DFT results

[r2SCAN+rVV10] C₂₄H₃₂N₂NiO₁₀ (No. 2): average Bader volume of N = 13.1 Å3, average Bader volume of H = 5.0 Å3, average Bader volume of Ni = 9.2 Å3, average Bader volume of C = 9.7 Å3, average Bader volume of O = 16.4 Å3
[r2SCAN] Ti₂Er₂O₅S₂ (No. 139): average Bader volume of Er = 12.9 Å3, average Bader volume of Ti = 7.3 Å3, average Bader volume of O = 14.3 Å3, average Bader volume of S = 22.9 Å3
[r2SCAN] YCu3Al2 (P6/mmm): average Bader volume of Y = 16.0 Å3, average Bader volume of Cu = 19.6 Å3, average Bader volume of Al = 9.8 Å3
[r2SCAN+rVV10] CaTl₂KCl₅ (No. 36): average Bader volume of K = 21.0 Å3, average Bader volume of Tl = 32.3 Å3, average Bader volume of Ca = 13.3 Å3, average Bader volume of Cl = 33.9 Å3
[r2SCAN+rVV10] CrO₃ (No. 26): average Bader volume of Cr = 7.0 Å3, average Bader volume of O = 15.6 Å3
[r2SCAN] cubic double perovskite TaScPb₂O₆: average Bader volume of Pb = 20.2 Å3, average Bader volume of Sc = 8.0 Å3, average Bader volume of Ta = 8.7 Å3, average Bader volume of O = 12.9 Å3
[r2SCAN] Co₃CrAs₄ (No. 6): average Bader volume of Cr = 10.3 Å3, average Bader volume of Co = 10.9 Å3, average Bader volume of As = 17.6 Å3
[r2SCAN] AgGaCr4Se8 (F-43m): average Bader volume of Ag = 22.3 Å3, average Bader volume of Ga = 15.8 Å3, average Bader volume of Cr = 10.9 Å3, average Bader volume of Se = 27.5 Å3
[r2SCAN+rVV10] Pb₃RbBr₇ (No. 12): average Bader volume of Rb = 30.9 Å3, average Bader volume of Pb = 25.1 Å3, average Bader volume of Br = 37.7 Å3
[r2SCAN] Ga₃Ni₁₃Ge₆ (No. 152): average Bader volume of Ni = 11.1 Å3, average Bader volume of Ga = 12.4 Å3, average Bader volume of Ge = 13.7 Å3
[r2SCAN+rVV10] HgSbI₃ (No. 148): average Bader volume of Hg = 43.6 Å3, average Bader volume of Sb = 23.1 Å3, average Bader volume of I = 46.0 Å3
[r2SCAN] Sn₂Cu₂Y (No. 129): average Bader volume of Y = 17.6 Å3, average Bader volume of Cu = 16.9 Å3, average Bader volume of Sn = 24.9 Å3
[r2SCAN+U] FrCoS₂O₈ (No. 2): average Bader volume of Fr = 40.9 Å3, average Bader volume of Co = 7.6 Å3, average Bader volume of S = 3.5 Å3, average Bader volume of O = 15.5 Å3
[r2SCAN] MgAg8Ga2 (C2/m): average Bader volume of Mg = 6.2 Å3, average Bader volume of Ag = 18.8 Å3, average Bader volume of Ga = 15.5 Å3
[r2SCAN+U] PuTlK₂Br₆ (No. 14): average Bader volume of K = 23.4 Å3, average Bader volume of Tl = 33.3 Å3, average Bader volume of Pu = 21.5 Å3, average Bader volume of Br = 44.4 Å3
[r2SCAN] Sc6Rh2Ag (Immm): average Bader volume of Sc = 14.9 Å3, average Bader volume of Rh = 30.3 Å3, average Bader volume of Ag = 36.2 Å3